DFT results

* In2GaSb3 (space group I-4m2): r2SCAN E_f -0.22 eV/atom
* trigonal NbWAl₁₀ (space group P312, trigonal), 1/1 superlattice: WC (remark: doubtful: it includes the strain energy of another functional's geometry) E_f -0.19 eV/atom
* monoclinic In₂GaAlSb₄ (space group Pm, monoclinic): PET-OMat-S (machine-learned potential) E_f -0.11 eV/atom
* tetragonal SrGa₂ (space group I4₁/amd, tetragonal): r2SCAN E_f -0.55 eV/atom
* orthorhombic Ru₄Ir₂CoNi (space group Pmmn, orthorhombic), 2/2 superlattice: MACE-MPA-0 (machine-learned potential) E_f 0.07 eV/atom
* monoclinic Ni₄SiGe₃ (space group Pm, monoclinic): r2SCAN E_f -0.32 eV/atom
* monoclinic HfNbO₄ (space group P2₁, monoclinic): PBE E_f -3.00 eV/atom
* trigonal Al₂VSbO₈ (space group P3m1, trigonal), 2/2 superlattice: PBE E_f -2.25 eV/atom
* monoclinic NbWS₂Se₂ (space group Pm, monoclinic), 2/2 superlattice: PBE+D3(BJ) E_f -0.87 eV/atom
* hexagonal LaThAg₄ (space group P6/mmm, hexagonal), 1/1 superlattice: PET-OMat-S (machine-learned potential) E_f -0.23 eV/atom
* Y₂Te₂Se, two-dimensional (2D) nanosheet: PBE+D3(BJ) E_f -1.44 eV/atom
* orthorhombic Fe₄NiPtB₆ (space group Amm2, orthorhombic), 1/1 superlattice: MACE-MPA-0 (machine-learned potential) (remark: doubtful: it relaxed to a cell whose proportions differ from the given one's by over 8%) E_f -0.21 eV/atom
* trigonal TaNbN₂ (space group P3̄m1, trigonal): PBE E_f -1.29 eV/atom
* tetragonal BaAl₄ (space group I4/mmm, tetragonal): AM05 (remark: doubtful: it includes the strain energy of another functional's geometry) E_f -0.21 eV/atom; vs lab value: formation enthalpy = -28 kcal/mol (298 K)
* orthorhombic In₂Al₂SbAs₂P (space group Pmm2, orthorhombic), 1/1 superlattice: SevenNet-0 (machine-learned potential) E_f -0.30 eV/atom
* hexagonal Al₂B₂N₂AsP (space group P6̄m2, hexagonal), 1/1 superlattice: PBE+D3(BJ) E_f -0.29 eV/atom